C* on Si-terminated NiSi2(111) (* = surface-bound atom) by rev-vdW-DF2 (remark: this method missed its lab check) -> formation energy relative to CH4(g) and H2(g) 3.18 eV
NH2NH adsorbed on Rh(111) with a precoverage of 2.0 CH2CHCH2 nm⁻², 1.01 nm² cell by optB88-vdW//rev-vdW-DF2 (remark: the same calculation in rev-vdW-DF2 missed its lab check on clean surfaces) -> formation energy relative to NH3(g) and H2(g) 0.74 eV, weakening of adsorption relative to the clean surface (positive if weaker) 0.27 eV